DFT results

Mg4Nb2O9 [P-3c1]; Boltzmann equation in r2SCAN; wave-like tunneling fraction of the lattice thermal conductivity at room temperature from the Boltzmann transport equation with r2SCAN 8.29 %; lattice thermal conductivity anisotropy ratio κ_max/κ_min at room temperature (BTE, r2SCAN) 1.05; lowest directional κL at room temperature (r2SCAN) 7.40 W/(m K); average phonon broadening relative to mode frequency at room temperature from the BTE with the r2SCAN functional 1.77 %; orientation-averaged phonon thermal conductivity at room temperature from r²SCAN Boltzmann transport calculations 7.53 W/(m K)